Calculated properties

An O atom (bonded to 4 In; 2.62 Å from the defect) at an O vacancy (charge +2; the missing O was bonded to 3 In and 1 Zn; nearest metals Zn at 2.2 Å, In at 2.4 Å, In at 2.5 Å, In at 2.6 Å and In at 3.0 Å) in In-Ga-Zn oxide (amorphous, 5:1:3 metal atomic ratio) was studied in r²SCAN (remark: not checked against measurements; a learned potential made the glass; without the cell's charged background, about 0.2 eV higher per unit of positive charge; with the core hole its sign may differ), where its O 1s binding energy shift in the initial-state approximation, relative to the O mean in the pristine film equals 0.04 eV and its change in the atom's initial-state O 1s binding energy on introducing the defect equals 0.40 eV. A Zn atom (bonded to 4 O; 2.75 Å from the defect) at interstitial H (charge +1; as a hydroxyl; nearest metals Zn at 2.4 Å, Zn at 2.4 Å, Zn at 2.6 Å, Ga at 2.7 Å and Zn at 2.7 Å) in gallium zinc oxide (amorphous, 1 Ga per 1 Zn) was studied in LAK on r2SCAN geometries (remark: such values missed their lab check; a learned potential made the glass; includes a lasting rearrangement of the glass), where its ⁶⁷Zn NQCC (C_Q) equals -15.3 MHz. a single Ru adatom on bare rutile TiO2(110) was studied in rev-vdW-DF2 (remark: the same calculation in r2SCAN+rVV10 missed its lab check on barriers; the adatom is metastable, as it's lower once it enters or rearranges the surface; assumes that the spin changes freely along the path; depends on the slab's thickness), where its minimum activation energy for surface diffusion by hopping equals 0.287 eV. Within PBEsol (partly with r2SCAN force constants) + T-matrix and Boltzmann transport, a vanadium-for-Ga substitution in monoclinic gallium oxide (1×10²⁰ defects per cm³ on octahedral gallium sites, each of charge +2, ignoring scattering by free electrons and holes) (remark: the same calculation in r2SCAN missed its lab check on dopants that give free carriers; the defect's scattering is probably a little low; the change in the bonds probably reaches beyond the atoms calculated) is found to have an avg. phonon-defect relaxation rate 1/τ$_{def}$ (f = 1.5 THz) of 6.1 ns⁻¹, an avg. phonon-defect relaxation rate 1/τ$_{def}$ (f = 2 THz) of 29 ns⁻¹, an avg. phonon-defect relaxation rate 1/τ$_{def}$ (f = 3 THz) of 120 ns⁻¹, an avg. phonon-defect relaxation rate 1/τ$_{def}$ (f = 4 THz) of 81 ns⁻¹ and an avg. phonon-defect relaxation rate 1/τ$_{def}$ (f = 6 THz) of 77 ns⁻¹. An O atom (neighbours Ga at 1.96 Å (which has 4 O), In at 2.22 Å (5 O), In at 2.27 Å (5 O), In at 2.30 Å (6 O); 2.42 Å from the defect) at an O vacancy (charge +2; the missing O was bonded to 4 In; nearest metals In at 2.2 Å, In at 2.4 Å, In at 2.6 Å, Ga at 2.7 Å and In at 2.8 Å) in In-Ga-Zn oxide (amorphous, 2:3:1 metal atomic ratio) was studied in r2SCAN with half a core hole (remark: such values missed their lab check; a learned potential made the glass), where its O K-edge onset energy relative to that of the same atom in the defect-free cell equals 0.09 eV and its shift of the intensity-weighted mean energy of the O K-edge absorption vs. the same atom with the defect absent equals -0.09 eV. AlAs (F-43m) with Mg replacing 3.12% of the Al atoms (6.8×10²⁰ cm⁻³) (periodically repeated neutral dopants, lattice constants fixed at the undoped r2SCAN values, no SOC) was studied in LAK on r2SCAN geometries (remark: not checked against measurements), where its Fermi level position below the valence band maximum equals 0.126 eV and its energy difference between the conduction band edge and the Fermi level (E$_c$ − E$_F$) equals 2.261 eV. The etch step *Al + *NH2 + HF(g) + NH3(g) → *Al-F + NH3(g) + NH3(g) (HF turning NH2 into NH3, with NH3 as the proton's relay) on AlN(10$\bar{1}$0) with all top-layer Al and N atoms singly terminated by NH$_2$ and H, respectively (simulation cell of 0.93 nm²) was studied in r2SCAN+rVV10 (remark: the saddle covers only a later part of the step), where its zero-point correction to the activation barrier (from the start of the path) equals 0.06 eV and its change in zero-point energy from the separated reactants to the transition state equals 0.23 eV. the reaction Rh(EtCp)(chd)* → Rh(chd)* + (EtCp)* on Rh(100) (chd: 1,3-cyclohexadiene) was studied in rev-vdW-DF2 (remark: this method missed its lab check; the path may rise further; only an estimate, as no saddle converged), where its E$_a$ from the adsorbed reactant equals 0.17 eV and its E$_{TS}$ − E(gas-phase reactant) equals -1.69 eV. a zero-bias junction of FE Hf$_{0.5}$Zr$_{0.5}$O$_2$(001) (Pca2_1) with Ti-terminated TiN(111) on both sides (film 8 cation planes thick, ordered alloy, rock-salt TiN strained in-plane to the film, abrupt one-domain model, polarization measured against cubic fluorite, W-for-metal substitution in the electrode's first plane at the top interface, polarization away from the top interface) was studied in LDA on r2SCAN+rVV10 geometries (remark: not checked against measurements; the film became distorted at an interface), where its normal component of the electric field within the film (negative if directed against the polarisation) equals -4.4 MV/cm. Within r2SCAN+rVV10, the band of the P-H stretch of PH bonded to Ga, In and P (one mode per cell) at the reacting site before the step Zn(CH3)2(g) + H* → ZnCH3* + CH4(g) (at a surface P atom; with one H on each dimer) on H-terminated In$_{0.5}$Ga$_{0.5}$P(001)-(2×2) (in-plane cell area of 1.3 nm²) is found to have an ω$_{harm}$ of 2398 cm-1, an anharmonic wavenumber ν̃_anh (Morse approximation) of 2305 cm-1 and a ν̃_harm with H replaced by ²H of 1723 cm-1. the aqueous conversion of [Zn(H2PO4)3(H2O)3]⁻ (octahedral, singlet, ligand bound by 2 phosphoryl O and 1 phosphoryl OH, protonated at coordinated phosphoryl O and phosphoryl O ×5) to [Zn(H2PO4)3(H2O)2]⁻ (trigonal bipyramidal, singlet, ligand bound by 3 phosphoryl O, protonated at phosphoryl O ×6) (balanced by liquid water; ligand, in any protonation state: phosphate) was studied in PBE0-D3(BJ)/SMD//B3LYP-D4 with no outer waters (remark: not checked against measurements), where its standard-state Gibbs free energy change (25 °C) equals 1.5 kJ/mol. Within HISS, oxygen vacancy with incorporated hydrogen near the interface between amorphous HfO$_2$ and the amorphous Al$_2$O$_3$ beneath it (0.1 Å from interface 1 on the amorphous Al$_2$O$_3$ side) (remark: one site in one model; a metastable level in HSE06; the glass itself may hold the carrier; the same calculation in HSE06 missed its lab check) is found to have an ε(+1/0) − E$_{VBM}$, a-HfO$_2$ of 5.46 eV. Co/Ag(111) (single adatom, B step, triangular microfacet) was studied in transition-state theory on r2SCAN+rVV10 (remark: this method missed its lab check on barriers; the prefactor is assumed, and may be tenfold off; only a scale, as the barrier is under 3 kT), where its exchange-mediated step-descent rate per path, 100 °C equals 1.4e+11 s⁻¹, its exchange-mediated step-descent rate per path, 250 °C equals 3.1e+11 s⁻¹ and its exchange-mediated step-descent rate per path, 400 °C equals 4.8e+11 s⁻¹. An O vacancy with added H (charge +3; 4.2 Å into the amorphous InGa3Zn2O8 from the interface; nearest its centre are H at 0.0 Å, O at 1.0 Å and Ga at 2.4 Å) in a stack of amorphous HfO2 on amorphous InGa3Zn2O8 was studied in PBEsol on HSE06 geometries (remark: atoms' shifts narrowly missed their lab check; one small model of the interface; includes a wider rearrangement of the stack; atoms move off their sites; the passivant doesn't stay bonded at the defect), where its defect-induced O 1s BE shift in the initial-state approximation (one atom, 1.0 Å from the defect center) equals 1.63 eV, its defect-induced Ga 2p BE shift in the initial-state approximation (one atom, 2.4 Å from the defect center) equals 0.94 eV, its defect-induced O 1s BE shift in the initial-state approximation (one atom, 2.4 Å from the defect center) equals 0.63 eV, its defect-induced Zn 2p BE shift in the initial-state approximation (one atom, 2.5 Å from the defect center) equals 0.60 eV, its initial-state O 1s BE shift due to the defect for the atom with the lower of 2 distinct values 2.5 Å from its center equals 0.36 eV and its defect-induced O 1s core-level binding energy shift (initial-state approximation, single atom at 2.5 Å from the defect centre, higher-valued of 2 groups there) equals 0.87 eV. Within r²SCAN, a Ga vacancy with added 3 H near the interface of amorphous Al2O3 on β-Ga2O3(-201) (site 2.3 Å deep in the β-Ga$_2$O$_3$ layer from interface 1) (remark: one site in one model; not checked against measurements) is found to have a binding energy (positive if bound) relative to 3 separate atoms of interstitial H 4.3 Å into the β-Ga2O3 (Fermi level at mid-gap of β-Ga2O3) of 5.35 eV and a binding energy (positive if bound) relative to 3 separate atoms of interstitial H 4.3 Å into the β-Ga2O3 (Fermi level at the CBM of β-Ga2O3) of 5.35 eV. An H atom (neighbours Zn at 1.68 Å (which has 4 O), Ga at 1.73 Å (3 O), In at 2.30 Å (5 O); nearest O at 2.40 and 2.41 Å) at an O vacancy holding one H (charge -1; as H on metal; the missing O was bonded to 1 In, 1 Ga and 1 Zn; nearest metals Ga at 1.5 Å, In at 1.9 Å, Zn at 2.4 Å, Ga at 3.4 Å and Ga at 3.6 Å) in In-Ga-Zn oxide (amorphous, 2:1:1 metal atomic ratio) was studied in LAK on r2SCAN geometries (remark: such values missed their lab check, which had only other elements; a learned potential made the glass; it may ionize in a larger cell; metals trap two of the electrons, and in HSE06 such forms are almost never as stable as charge +1), where its electric quadrupole coupling constant C_Q of the ²H nucleus equals 0.071 MHz and its asymmetry parameter η of the electric field gradient tensor equals 0.34. An isolated 0.65 nm thick (11$\bar{2}$0) slab of molybdenum phosphide (MoP) in P$\bar{6}$m2 (slab of 4 atomic layers, ordered F adlayer (5.6 atoms/nm²) on the top surface, 300 K, transport along [1$\bar{1}$00]) was studied in PBEsol + non-self-consistent spin-orbit coupling on rescaled r2SCAN geometries (remark: not checked against measurements), where its ballistic conductance per unit width G/W equals 1.42 G₀/nm, its area-normalized ballistic conductance equals 0.171 ×10¹⁵ S/m², its ballistic conductance per unit area relative to bulk equals 0.276, its CRTA conductivity divided by the bulk value at identical τ equals 0.0642 and its ballistic conductance normalized to the clean-film value in the same crystallographic direction equals 0.449. Within HSE06-D3(BJ)//r2SCAN+rVV10, the etch step (*Ge)SiF3 + H2O(g) → *GeH + SiF3(OH)(g) (H2O breaking the last Si-Ge back bond) on (111) surface of germanium with every outermost atom terminated by a single hydrogen atom (simulation cell of 1.25 nm²) (remark: not checked against measurements) is found to have a ΔE$_{ads}$ prior to reaction (< 0 when bound) of -0.17 eV, a reaction energy from separated reactants to separated products of -0.56 eV, a ΔE$_{rxn}$ from isolated reactants to adsorbed products (before desorption) of -0.85 eV and a desorption energy E$_{des}$ of the volatile product of 0.28 eV. W on the Si site near the interface of Si$_4$O$_5$N$_2$ on Si(001) (interface 2, depth 1.4 Å into a-Si$_4$O$_5$N$_2$, CN(N) = 1, CN(O) = 3) was studied in TASK (remark: one site in one model; includes a wider rearrangement of the stack; its rebonding leaves an atom further out short of a bond; the same calculation in HSE06 missed its lab check), where its defect effective U parameter centered on charge state 0 equals 0.21 eV and its defect effective U parameter centered on charge state -1 equals 0.66 eV. P substituting for Al at the coincidence interface of RuAl(110) with Ti(0001) (one solute atom per 1.26 nm², matched at 10:18 surface cells, rotated by 5.3°, Ti strained by -2.2% and -4.2%) was studied in RPBE (remark: the same calculation in r2SCAN missed its lab check; an idealized interface, with no sites tried inside the Ti; the conductor would break within itself first), where its Rice-Wang change in cleavage work per impurity atom (negative when embrittling), impurity left on the Ti side of the cleaved interface equals 1.25 eV. Within HISS, a pair made of a substitutional Sb impurity and a substitutional As impurity in c-silicon (total spin moment of 1 μB in the +1 charge state and 0 μB in the 0 charge state) (remark: it has rearranged away from the named sites; the pair isn't bound at some charges; such values missed their lab check) is found to have an E$_{abs}$ for electron photoemission to the conduction band from q = 0 (vertical) of 1.08 eV and a vertical emission energy for radiative capture of a hole by the defect in charge state 0 of 0.34 eV. Within HISS, a Fe-for-Hf substitution in ordered Hf$_{0.5}$Zr$_{0.5}$O$_2$ in Pc (total spin moment of 5 μB in the -1 charge state and 4 μB in the -2 charge state) is found to have a generalised configuration coordinate offset ΔQ between the -1 and -2 charge states of 1.71 amu^½ Å and a largest shift in atomic position between the relaxed -1 and -2 charge states of 0.18 Å. Within TASK, a Si dangling bond plus S, back-bonded to two Si and one O, near the interface of a HfO$_2$/SiO$_2$ stack on Si(001) (0.5 Å inside the Si from interface 4, where its bottom (001) surface meets SiO$_2$) (remark: one site in one model; one charge is only metastable; a lower structure may be missing; the passivant also bonds to other atoms; its rebonding leaves an atom further out short of a bond; its depth differs with its charge; the same calculation in HSE06 missed its lab check) is found to have an E$_t$ − E$_v$ (0/-1), Si of -0.35 eV. Within GGA-PBEsol, the band of the antisymmetric Hf-Cl stretch of Cl bonded to Hf (one mode per cell) at the reacting site before the step O-HfCl3* + iPrOH → O-HfCl2(OiPr)* + HCl (earlier: HfCl4 binds at O-H and loses Cl as HCl) on α-cristobalite SiO$_2$(101) with a single-silanol density of 4.9 nm⁻² (in-plane cell area of 1.6 nm²) (remark: not checked against measurements; less sure, as it couples to atoms that were held) is found to have an IR band intensity per simulation cell (electric field along the surface normal) of 4.8 km/mol. Within r2SCAN+rVV10, a free-standing (101) film of 6 cation layers cut from anatase (I41/amd) TiO2 (2×1 cell, bare, doped with 1 Al for Ti and 1 interstitial H per 39 Å² cell, dopants in the outermost cation layer) (remark: not checked against measurements) is found to have a solution energy (taking up corundum and H2O and giving off rutile TiO2) of -0.350 eV per Al and a vacuum-level offset of the doped film minus that of the undoped film (dopant-side face relative to the opposite face) of -0.56 eV. Within r²SCAN, interstitial C near the interface of Al2O3 on 4H-SiC(0001) (3.6 Å into the 4H-SiC from interface 2, the C face, (000-1), of 4H-SiC against Al2O3, bonded to 1 C + 3 Si at charge +2, bonded to 1 C + 3 Si at charge -2) (remark: one site in one model; not converged with the cell's size; the same calculation in HSE06 missed its lab check) is found to have an E$_t$ − E$_v$ (+2/0), 4H-SiC of 0.69 eV and an E$_t$ − E$_v$ (0/-1), 4H-SiC of 1.51 eV. A Ga atom (neighbours O at 1.82, 1.85 and 1.90 Å; H at 1.64 Å; nearest metal Ga at 3.03 Å; 1.64 Å from the defect) at an O vacancy holding one H (charge -1; as H on metal; the missing O was bonded to 1 Ga and 2 Zn; nearest metals Ga at 1.8 Å, Zn at 1.9 Å, Zn at 2.5 Å, Ga at 2.9 Å and Zn at 3.4 Å) in In-Ga-Zn oxide (amorphous, 1:3:6 metal atomic ratio) was studied in HSE06 ΔSCF on r2SCAN geometries (remark: not checked against measurements; a learned potential made the glass; it may ionize in a larger cell; metals trap two of the electrons, and in HSE06 such forms are almost never as stable as charge +1; without the cell's charged background, about 0.2 eV higher per unit of positive charge), where its Ga 2p binding energy relative to the average for gallium in the defect-free film equals -0.19 eV. Within PBEsol on HSE06 geometries, a pair made of a Ti-for-Hf substitution and a Mg-for-Hf substitution in baddeleyite-type hafnium oxide (charge -1, spin 1/2, about C1 symmetry, nucleus: Hf with 7 O at 2.03 to 2.23 Å, 2.17 Å from the atom with the most spin) (remark: this charge is never the stable one) is found to have a net spin within the atom's Voronoi cell of -0.010 electrons. Within r2SCAN ΔSCF on HSE06 geometries, an added O atom (bonded to 1 H at 0.96 Å and 1 Si at 1.67 Å with an angle of 114°; 0.1 Å into the amorphous SiO2 from the Si0.75Ge0.25/SiO2 interface at the channel's upper face) at an O vacancy with added H and OH (charge 0; 0.2 Å into the amorphous SiO2 from the Si0.75Ge0.25/SiO2 interface at the channel's upper face) in a stack of HfO$_2$/SiO$_2$/Si$_{0.75}$Ge$_{0.25}$(001) (channel strained to Si) (remark: atoms' shifts narrowly missed their lab check; one small model of the interface; the alloy is an ordered stand-in) is found to have an O 1s XPS chemical shift from the mean line inside the amorphous SiO$_2$ on the top face of the channel in the defect-free stack of -0.04 eV. An In atom (bonded to 5 O at 2.08 to 2.19 Å) in In-Ga-Zn oxide (amorphous, 10:1:1 metal atomic ratio) (pristine, quenched model 5) was studied in LAK on r2SCAN geometries (remark: such values missed their lab check, which had only other elements; a learned potential made the glass), where its QCC C_Q for In-115 equals 227 MHz. An In atom (bonded to 6 O at 2.08 to 2.36 Å) (the lower in coupling of 2 such) in amorphous In-Ga oxide (In:Ga = 2:1) (defect-free, quenched sample 4) was studied in LAK on r2SCAN geometries (remark: such values missed their lab check, which had only other elements; a learned potential made the glass), where its QCC C_Q for In-115 equals -163 MHz. the gas-phase dissociation Co(CO)2(NO)(SMe2) → Co(CO)2(NO) + Me2S was studied in r2SCAN-D4//ωB97X-D3(BJ) (remark: not checked against measurements), where its energy required to break the bond at T = 0 K equals 1.39 eV.